compound & symmetry & system & method & remark & result \\
\hline
Ta3MoAs4P4 & Cm & neutral Ta vacancy (next to 5 As, 3 P and 3 Ta), 36-atom cell, from the pure elements & DFT (r2SCAN) & - & formation energy 4.8 eV \\
Cu2WO4 & P-1 & calcium substitutional on copper (site 1 of 5), substitution level 1/8 & hybrid DFT (HSE06) & - & substitution energy -3.9 eV \\
NiAu2 & I4/mmm & (110) facet, slab thickness = 10.0 Å & EAM (force field) & - & surface energy 1.2 J/m² \\
Nb3Ru & Cmcm & (001) facet, slab thickness = 4.5 Å & hybrid DFT (HSE06) & - & density of states within about 0.2 eV of the Fermi level 0.696 states/eV per atom \\
Ti3MoSi4 & Cmc21 & - & DFT (PBEsol) & - & bulk modulus 174 GPa \\
Nb2GaC MAX phase & P63/mmc & O substituting for C, 1 in 8 & SevenNet-0 (machine-learned potential) & - & substitution energy -1.1 eV \\
Ti4AgCu3Al4 & Amm2 & neutral vacant titanium site (next to 2 Ag, 7 Al, 3 Cu and 4 Ti), 36-atom supercell & DFT (r2SCAN) & - & density of states within about 0.4 eV of the Fermi level 0.534 states/eV per atom; spin polarisation near the Fermi level 3.87 %; net spin moment of the cell 14.12 μB; largest spin moment on one atom 1.218 μB \\
HfWSi & Pnma & aluminum substitutional on tungsten, substitution level 1/8 & SevenNet-l3i5 (machine-learned potential) & - & substitution energy 0.1 eV \\
YAsS & Pnma & (010) facet, slab thickness = 7.5 Å & HISS & - & electron affinity 4.2 eV \\
BaThP2O8 & C2/c & - & PBE0-1/3 & - & calculated widest gap near the Fermi level 9.228 eV; calculated gap between filled and empty levels 9.228 eV \\
Sn2S3Te & P1 & Cl substituting for Te (site 1 of 2), 1 in 4 & DFT (LDA) & - & density of states within about 0.4 eV of the Fermi level 0.211 states/eV per atom \\
Ta2Ir2AlSb & I-42d & (110) facet, slab thickness = 4.3 Å & DFT (r2SCAN) & - & mean distance to the nearest neighbour 2.502 Å; distance between the film's outermost nuclei 2.917 Å; shortest distance between two atoms 2.441 Å \\
NbMoSiGe3 & Amm2 & - & DFT (PBEsol) & - & volume 15 Å³ per atom \\
LiCdPSe4 & I-4 & (100) facet, slab thickness = 12.4 Å & hybrid DFT (HSE06) & - & electron affinity 3.6 eV \\
ZnCd2Hg4STe6 & Cm & - & hybrid DFT (HSE06) & - & mean distance from Cd to its 4 nearest neighbours 2.783 Å; mean distance from Zn to its 4 nearest neighbours 2.679 Å \\
triiron aluminide (Fe3Al) & Fm-3m & molybdenum substitutional on aluminum, substitution level 1/8 & SCAN+rVV10 & doubtful: it includes the strain energy of another functional's geometry & substitution energy 1.0 eV \\
CBiO3 & - & neutral vacant carbon site in a sheet, 40-atom supercell & DFT (PBEsol) & - & calculated widest gap near the Fermi level 1.363 eV; calculated gap between filled and empty levels 0.000 eV \\
Fe2NiAl3 & P4/mmm & - & v2-sregTM & - & density of states within about 0.4 eV of the Fermi level 0.777 states/eV per atom; spin polarisation near the Fermi level -41.01 %; largest spin moment on one atom 0.387 μB \\
B11 TiAu & - & - & hybrid DFT (HSE06) & - & density of states within about 0.4 eV of the Fermi level 0.393 states/eV per atom \\
Rb2AlGaSe3S & P1 & - & LAK & - & formation energy -1.3 eV per atom \\
tetraberyllium boride (Be4B) & P4/nmm & - & r²SCAN+D3(BJ) & - & density of states within about 0.2 eV of the Fermi level 0.082 states/eV per atom \\
Y8GeAs4S3 & R-3m & neutral boron interstitial, supercell size: 32 atoms, reference: pure elements & PET-MAD-S 1.6 (machine-learned potential) & - & formation energy 2.5 eV \\
CaSnTeO6 & P312 & (11-20) facet, slab thickness = 7.9 Å & hybrid DFT (HSE06) & - & surface energy 1.4 J/m² \\
Ba2GaBi5 & I4mm & antimony substitutional on bismuth (12-fold site), substitution level 1/20 & DFT (r2SCAN) & doubtful: it includes the strain energy of another functional's geometry & substitution energy -0.5 eV \\
CsHSe & R3m & neutral vacant selenium site, supercell size: 36 atoms, reference: pure elements & hybrid DFT (HSE06) & - & formation energy 2.3 eV \\
Ir2BiO6 & P-31m & (11-20) facet, slab thickness = 7.9 Å & DFT (r2SCAN) & not the ground state & density of states within about 0.2 eV of the Fermi level 0.375 states/eV per atom; spin polarisation near the Fermi level -13.44 %; largest spin moment on one atom 0.472 μB \\
K2Zn3O4 & C2/c & nitrogen substitutional on oxygen (site 1 of 2), substitution level 1/16 & hybrid DFT (HSE06) & doubtful: it includes the strain energy of another functional's geometry & substitution energy 4.7 eV \\
Ru9Ir5 & P3m1 & cobalt substitutional on ruthenium (site 4 of 9), x_Co = 11.1% & rVV10 & doubtful & net spin moment of the cell 1.422 μB \\
MgMnSn & P4/nmm & zinc substitutional on magnesium, substitution level 1/8 & DFT (r2SCAN) & - & lattice constant a 4.307 Å; lattice constant c 6.771 Å; mean distance from the doped site to its 9 nearest neighbours 2.931 Å; change in volume per atom -1.272 % \\
ScRh2NiB & P4/mmm & manganese substitutional on rhodium, substitution level 1/12 & PET-OMat-S (machine-learned potential) & - & substitution energy 1.2 eV \\
Co2PtCu5 & Cmmm & neutral Pt-on-Co antisite (next to 2 Co, 8 Cu and 2 Pt), 32-atom cell, from the pure elements & hybrid DFT (HSE06) & doubtful: it includes the strain energy of another functional's geometry & formation energy -0.1 eV \\
ZrTeHI & R3m & sheet, 1 layer & HISS & doubtful & electron affinity 2.5 eV \\